Calculated properties

At the DFT (r2SCAN) level, lithium tantalate (P4/mbm) shows a r2SCAN band gap without spin-orbit coupling of 2.92 eV. In experiments on LiTaO3 (R3c), the band gap is 4.7 eV.
At the DFT (r2SCAN) level, ordered TlBr₀.₄Cl₀.₆ (C2/m) shows a r2SCAN band gap without spin-orbit coupling of 2.49 eV.
At the DFT (r2SCAN) level, CoSbO₄ (Cmmm) shows a r2SCAN band gap without spin-orbit coupling of 0.24 eV.
According to DFT (r2SCAN), C₄H₁₂O₃Si (P2₁/c) has a r2SCAN band gap without spin-orbit coupling of 5.56 eV.